{"formula": "NiAs-type magnesium selenide", "sg": "P6₃/mmc, hexagonal", "case": "600 K", "xc": "DFT (r2SCAN)", "frequency below which heat is carried (50%) [cm-1]": 92, "frequency below which heat is carried (90%) [cm-1]": 183}
{"formula": "AlWO₄", "sg": "C2/m, monoclinic", "case": "600 K", "xc": "r²SCAN+U", "frequency below which heat is carried (50%) [cm-1]": 101, "frequency below which heat is carried (90%) [cm-1]": 337}
{"formula": "Mg₆MnS₈", "sg": "Fm3̄m, cubic", "case": "300 K", "xc": "DFT (r2SCAN)", "frequency below which heat is carried (50%) [cm-1]": 83, "frequency below which heat is carried (90%) [cm-1]": 236}
{"formula": "Zn2VN3", "sg": "Cmc21", "case": "at 600 K", "xc": "DFT (r2SCAN)", "frequency below which heat is carried (50%) [cm-1]": 64, "frequency below which heat is carried (90%) [cm-1]": 121}
{"formula": "wurtsalt ZnZrN2", "sg": "P3m1", "case": "at 600 K", "xc": "DFT (r2SCAN)", "frequency below which heat is carried (50%) [cm-1]": 110, "frequency below which heat is carried (90%) [cm-1]": 285}
{"formula": "VSb2O5", "sg": "Pnma", "case": "at 300 K", "xc": "r²SCAN+U", "frequency below which heat is carried (50%) [cm-1]": 51, "frequency below which heat is carried (90%) [cm-1]": 307}
{"formula": "Rb₄MnBr₆", "sg": "R3̄c, rhombohedral", "case": "300 K", "xc": "r²SCAN+U+rVV10", "frequency below which heat is carried (50%) [cm-1]": 25, "frequency below which heat is carried (90%) [cm-1]": 75}
{"formula": "NiV2O6", "sg": "P-1", "case": "at 600 K", "xc": "r²SCAN+U", "frequency below which heat is carried (50%) [cm-1]": 73, "frequency below which heat is carried (90%) [cm-1]": 247}
{"formula": "Ba₂IrO₅", "sg": "Pnma, orthorhombic", "case": "300 K", "xc": "DFT (r2SCAN)", "frequency below which heat is carried (50%) [cm-1]": 47, "frequency below which heat is carried (90%) [cm-1]": 175}
{"formula": "ScAsO₃", "sg": "C2/c, monoclinic", "case": "300 K", "xc": "DFT (r2SCAN)", "frequency below which heat is carried (50%) [cm-1]": 57, "frequency below which heat is carried (90%) [cm-1]": 151}
{"formula": "K2SmP2S7", "sg": "C2", "case": "at 300 K", "xc": "r²SCAN+rVV10", "frequency below which heat is carried (50%) [cm-1]": 24, "frequency below which heat is carried (90%) [cm-1]": 79}
{"formula": "ordered Mg₀.₇₅Zn₀.₂₅Se", "sg": "P4̄3m, cubic", "case": "600 K", "xc": "r²SCAN+rVV10", "frequency below which heat is carried (50%) [cm-1]": 45, "frequency below which heat is carried (90%) [cm-1]": 101}
{"formula": "AgSb₅O₁₃", "sg": "Cmcm, orthorhombic", "case": "300 K", "xc": "DFT (r2SCAN)", "frequency below which heat is carried (50%) [cm-1]": 102, "frequency below which heat is carried (90%) [cm-1]": 267}
{"formula": "Cs₂Gd₆N₂Te₇", "sg": "C2/m, monoclinic", "case": "300 K", "xc": "r²SCAN+rVV10", "frequency below which heat is carried (50%) [cm-1]": 30, "frequency below which heat is carried (90%) [cm-1]": 134}
{"formula": "Cu₂SiSeS₂", "sg": "Imm2, orthorhombic", "case": "600 K", "xc": "DFT (r2SCAN)", "frequency below which heat is carried (50%) [cm-1]": 34, "frequency below which heat is carried (90%) [cm-1]": 115}
{"formula": "barium aluminum sulfide", "sg": "P4/nbm, tetragonal", "case": "300 K", "xc": "r²SCAN+rVV10", "frequency below which heat is carried (50%) [cm-1]": 110, "frequency below which heat is carried (90%) [cm-1]": 255}
{"formula": "SrMg₂O₃", "sg": "Immm, orthorhombic", "case": "600 K", "xc": "DFT (r2SCAN)", "frequency below which heat is carried (50%) [cm-1]": 130, "frequency below which heat is carried (90%) [cm-1]": 430}
{"formula": "PON", "sg": "I212121", "case": "at 600 K", "xc": "DFT (r2SCAN)", "frequency below which heat is carried (50%) [cm-1]": 138, "frequency below which heat is carried (90%) [cm-1]": 351}
{"formula": "AlSnO₃", "sg": "P3̄1m, trigonal", "case": "600 K", "xc": "DFT (r2SCAN)", "frequency below which heat is carried (50%) [cm-1]": 58, "frequency below which heat is carried (90%) [cm-1]": 222}
{"formula": "Y₃Al₅S₁₂", "sg": "Ia3̄d, cubic", "case": "600 K", "xc": "DFT (r2SCAN)", "frequency below which heat is carried (50%) [cm-1]": 41, "frequency below which heat is carried (90%) [cm-1]": 164}
{"formula": "ordered Mg₀.₇₅Cd₀.₂₅Te", "sg": "P4̄3m, cubic", "case": "300 K", "xc": "r²SCAN+rVV10", "frequency below which heat is carried (50%) [cm-1]": 26, "frequency below which heat is carried (90%) [cm-1]": 67}
{"formula": "Na₈HfSb₄", "sg": "Fd3̄m, cubic", "case": "300 K", "xc": "r²SCAN+rVV10", "frequency below which heat is carried (50%) [cm-1]": 23, "frequency below which heat is carried (90%) [cm-1]": 73}
{"formula": "tristrontium diarsenide", "sg": "Pnma, orthorhombic", "case": "300 K", "xc": "r²SCAN+rVV10", "frequency below which heat is carried (50%) [cm-1]": 45, "frequency below which heat is carried (90%) [cm-1]": 116}
{"formula": "Ba2YCr3O7", "sg": "Pmmm", "case": "at 300 K", "xc": "r²SCAN+U", "frequency below which heat is carried (50%) [cm-1]": 74, "frequency below which heat is carried (90%) [cm-1]": 334}